{"formula": "Mo₃Se₆Te₂W", "sg": "P3m1", "case": "Bi-for-Te substitution (Bi_Te) (site 1 of 2), 1 of 6 replaced", "xc": "PBEsol", "remark": "doubtful", "M_tot per cell [μB]": 0.000, "maximum local spin moment [μB]": 0.001}
{"formula": "Cu₃Se₂", "sg": "Cm", "xc": "PBE", "cell parameter a [Å]": 9.047, "lattice parameter b [Å]": 9.043, "c lattice constant [Å]": 4.377}
{"formula": "MoNb(010) surface", "sg": "Cmmm", "case": "film 6.9 angstroms in thickness", "xc": "AM05", "remark": "doubtful: it includes the strain energy of another functional's geometry", "specific surface energy [J/m^2]": 2.97}
{"formula": "ordered GeS₀.₂Te₀.₈", "sg": "Cm", "xc": "LDA", "harmonic mean of the directional hole effective masses [m_e]": 0.060}
{"formula": "AlGaIn₂P₄", "sg": "R3m", "case": "neutral Al on the In site (Al_In) (site 2 of 2), supercell size: 32 atoms", "xc": "r²SCAN", "average displacement of first-nearest-neighbor atoms away from the defect site [Å]": -0.132, "maximum host-atom displacement [Å]": 0.152}
{"formula": "epsilon-Ag3Sn", "sg": "Pmmn", "case": "Cd substituting for Ag (site 2 of 2), 1 in 24", "xc": "r²SCAN", "average DOS within approximately ±0.4 eV of the Fermi level [states/eV per atom]": 0.274}
{"formula": "ordered Sn₀.₀₆₂₅Ge₀.₉₃₇₅", "sg": "Cm", "case": "P-for-Ge substitution (P_Ge) (site 9 of 15), 1 of 30 replaced", "xc": "PBE", "energy of substitution [eV]": 0.42}
{"formula": "GaHf₂Si(100) surface", "sg": "Pmn2₁", "case": "film 5.6 angstroms in thickness", "xc": "PBEsol", "remark": "doubtful", "shortest interatomic distance d_min [Å]": 2.452}